| compound | space group | case | functional | remark | result |
|---|---|---|---|---|---|
| Y3CuGa2Al3 | P31m | - | v2-sregTM | - | average DOS within approximately ±0.4 eV of the Fermi level 0.403 states/eV per atom |
| Ta8Mo | I4/mmm | neutral N interstitial, 27-atom cell | rev-vdW-DF2 | doubtful | average DOS within approximately ±0.4 eV of the Fermi level 1.029 states/eV per atom |
| tetragonal Mn2Fe3Pd3Ni2 | P4mm | - | vdW-DF-cx | not the ground state | average DOS within approximately ±0.4 eV of the Fermi level 0.892 states/eV per atom; DOS spin polarization near EF -49.78 %; largest local magnetic moment (spin contribution) 3.757 μB |
| epsilon-dititanium nitride | - | vanadium atom occupying a titanium lattice site, with 12.5% vanadium | DFT-PBEsol | - | average DOS within approximately ±0.4 eV of the Fermi level 0.517 states/eV per atom |
| monoclinic Ti16Cu2Ag9 | C2/m | large pair separation | DFT-r2SCAN | - | average DOS within approximately ±0.4 eV of the Fermi level 0.798 states/eV per atom; pair interaction energy E_int (negative values indicate attraction) 0.065 eV |
| rhombohedral Ti6GaC | R-3 | N_C, 1/4 substitution | DFT-HSE06 | - | average DOS within approximately ±0.4 eV of the Fermi level 0.565 states/eV per atom |
| Ca6O5F | C2/m | Cl substituting for O (site 3 of 3), 1 in 15 | DFT-HSE06 | doubtful: the run may have ended in a false, metastable or unconverged electronic or spin state | average DOS within approximately ±0.4 eV of the Fermi level 0.204 states/eV per atom |
| L10 AuCu | P4/mmm | Mn_Cu, 1/16 substitution | DFT (LDA) | - | average DOS within approximately ±0.4 eV of the Fermi level 0.303 states/eV per atom; DOS spin polarization near EF -9.90 %; net magnetic moment of the simulation cell (spin only) 4.245 μB; largest local magnetic moment (spin contribution) 3.841 μB |
| rhombohedral Ta2NiAl3 | R-3m | Pb_Al, 1/12 substitution | DFT-HSE06 | - | average DOS within approximately ±0.4 eV of the Fermi level 0.341 states/eV per atom |
| monoclinic Tl2WCl4Br2 | C2/m | neutral V_Br, cell size N_atoms = 36 | DFT-HSE06 | doubtful: the cells may be in different spin or electronic states, so their differences needn't come from the stated change | average DOS within approximately ±0.4 eV of the Fermi level 0.401 states/eV per atom |
| hexagonal Ni6AuIn4Bi | P-6m2 | - | DFT-PBEsol | - | average DOS within approximately ±0.4 eV of the Fermi level 0.561 states/eV per atom |
| KHfCl3 | P63/mmc | - | DFT-r2SCAN | doubtful | average DOS within approximately ±0.4 eV of the Fermi level 0.335 states/eV per atom |
| D0c Pt3Al | - | As_Al, 1/8 substitution | DFT-r2SCAN | - | average DOS within approximately ±0.4 eV of the Fermi level 0.459 states/eV per atom |
| 1T-palladium ditelluride | - | Se_Te, 1/36 substitution | HISS | - | average DOS within approximately ±0.4 eV of the Fermi level 0.367 states/eV per atom |
| V2Pd9Al | P4/mmm | - | DFT-r2SCAN | - | average DOS within approximately ±0.4 eV of the Fermi level 0.766 states/eV per atom; DOS spin polarization near EF 39.50 %; largest local magnetic moment (spin contribution) 1.509 μB |
| monoclinic Ir3Ni5Si8 | Cm | neutral V_Ir (6-fold site), cell size N_atoms = 32 | DFT-PBEsol | - | average DOS within approximately ±0.4 eV of the Fermi level 0.249 states/eV per atom |
| rhombohedral MoIr3O8 | R-3 | - | v2-sregTM | - | average DOS within approximately ±0.4 eV of the Fermi level 0.369 states/eV per atom |
| Y4Co2NiGa | Pmm2 | - | AM05 | - | average DOS within approximately ±0.4 eV of the Fermi level 0.919 states/eV per atom |
| La5Zn3 | P4/mmm | - | HSEsol | - | average DOS within approximately ±0.4 eV of the Fermi level 0.847 states/eV per atom |
| Ag3Au3O4 | R-3m | - | DFT-r2SCAN | - | average DOS within approximately ±0.4 eV of the Fermi level 0.490 states/eV per atom; excess enthalpy over a mechanical mixture of R-3m Ag3O2 and R-3m Au3O2 -7.028 meV/atom |
| orthorhombic K3Ag2F7 | Ccce | - | vdW-DF2 | - | average DOS within approximately ±0.4 eV of the Fermi level 0.263 states/eV per atom |
| Pt5Cu7 | C2/m | - | DFT-r2SCAN | - | average DOS within approximately ±0.4 eV of the Fermi level 0.612 states/eV per atom |
| full-Heusler LiRhGa2 | - | Fe_Rh, 1/8 substitution | r2SCAN+rVV10 | - | average DOS within approximately ±0.4 eV of the Fermi level 0.358 states/eV per atom; DOS spin polarization near EF -4.87 %; largest local magnetic moment (spin contribution) 2.349 μB |
| Hf2Pt2Se3Te5 | P1 | - | DFT-r2SCAN | - | average DOS within approximately ±0.4 eV of the Fermi level 0.170 states/eV per atom |
| trigonal AlB7P6As2 | P3m1 | neutral V_P (site 3 of 6), cell size N_atoms = 48 | MS1 | - | average DOS within approximately ±0.4 eV of the Fermi level 0.185 states/eV per atom |
| rhombohedral Ti7C3N4 | R-3m | B_N (site 2 of 2), with 8.33% boron | DFT-r2SCAN | - | average DOS within approximately ±0.4 eV of the Fermi level 0.297 states/eV per atom |
| Mo2Re2S5Te2Se | Pm | - | r2SCAN+rVV10+SOC | - | average DOS within approximately ±0.4 eV of the Fermi level 0.382 states/eV per atom |
| hexagonal GdNiP | P63/mmc | Se_P, 1/12 substitution | DFT-r2SCAN | - | average DOS within approximately ±0.4 eV of the Fermi level 0.359 states/eV per atom; DOS spin polarization near EF 29.59 %; net magnetic moment of the simulation cell (spin only) 87.04 μB; largest local magnetic moment (spin contribution) 6.866 μB |
| RbO3 | P21/c | - | DFT-PBEsol | - | average DOS within approximately ±0.4 eV of the Fermi level 0.632 states/eV per atom |
| tetragonal Rh2Ni2AsP | P4mm | Pt_Rh (next to 1 P), 1/8 substitution | rVV10 | - | average DOS within approximately ±0.4 eV of the Fermi level 0.343 states/eV per atom |
| rhombohedral Ta3Ti2V2C7 | R-3m | - | HSEsol | - | average DOS within approximately ±0.4 eV of the Fermi level 0.259 states/eV per atom |
| Pd3Ni7 | P-6m2 | Fe substituting for Ni (site 2 of 4), 4.76% Fe | DFT-r2SCAN | - | average DOS within approximately ±0.4 eV of the Fermi level 1.218 states/eV per atom; DOS spin polarization near EF -63.92 %; net magnetic moment of the simulation cell (spin only) 21.39 μB; largest local magnetic moment (spin contribution) 3.242 μB |